Simulation summary

Task: estimate the r2SCAN with semicore states result for a Ga atom (bonded to 5 O at 1.82 to 2.29 Å) in amorphous In-Ga-Zn oxide (In:Ga:Zn = 3:1:1) (defect-free, quenched sample 8) (remark: such values missed their lab check; a learned potential made the glass; the sign means little, as η is near 1).
Answer: gallium-71 quadrupolar coupling C_Q -19.8 MHz

Task: estimate the r2SCAN result for a Ga atom (with a share of the trapped electrons; neighbours O at 1.95, 1.97 and 2.05 Å; nearest metal Ga at 2.46 Å; 1.43 Å from the defect) at an O vacancy (charge 0; the missing O was bonded to 3 Ga; nearest metals Ga at 1.4 Å, Ga at 1.5 Å, Ga at 2.8 Å, Ga at 3.2 Å and Ga at 3.3 Å) in Ga₂O₃ in the amorphous phase (remark: such values missed their lab check; a learned potential made the glass).
Answer: gallium-71 quadrupolar coupling C_Q 33.5 MHz and asymmetry ηQ of the quadrupole coupling tensor 0.72